Simulation summary

## zinc-blende aluminium antimonide, Ge substitutional on Al (GeAl), N_defect = 1e20 cm^-3, charge state +1, free-carrier scattering omitted
r2SCAN + T-matrix and Boltzmann transport results
remark: this method missed its lab check on dopants that give free carriers; the defect's scattering is probably a little low
average rate of phonon scattering by defects at 0.5 THz from bond-stiffness changes alone: 0.0032 ns⁻¹
average rate of phonon scattering by defects at 1 THz from bond-stiffness changes alone: 0.088 ns⁻¹
average rate of phonon scattering by defects at 1.5 THz from bond-stiffness changes alone: 1.5 ns⁻¹
average rate of phonon scattering by defects at 2 THz from bond-stiffness changes alone: 10 ns⁻¹
average rate of phonon scattering by defects at 3 THz from bond-stiffness changes alone: 7.8 ns⁻¹

## Si(001)-(2×1)-H surface with SB steps (rebonded), reaction H* + H* → H2(g) (recombinative desorption) at the two atoms of the upper terrace's last dimer (Ge-H and Ge-H), periodic surface cell, 4.73 nm²
RPBE//r2SCAN+rVV10 results
remark: not checked against measurements
ΔE_rxn (separated products): 1.00 eV
reaction energy with products still adsorbed: 1.01 eV
ΔE_des of the gaseous product: -0.01 eV

## non-crystalline InGaZnO₄, Zn atom (bonded to 4 O at 1.95 to 2.02 Å), defect-free quenched configuration #3
r2SCAN with semicore states results
remark: such values missed their lab check; a learned potential made the glass
zinc-67 quadrupolar coupling C_Q: -14.3 MHz

## gaseous Pt(OH), name: hydroxoplatinum
ωB97X-D3(BJ) results
harmonic vibrational wavenumber (mode 1 of 3, in increasing order): 577 cm⁻¹
harmonic vibrational wavenumber (mode 2 of 3, in increasing order): 927 cm⁻¹
harmonic vibrational wavenumber (mode 3 of 3, in increasing order): 3798 cm⁻¹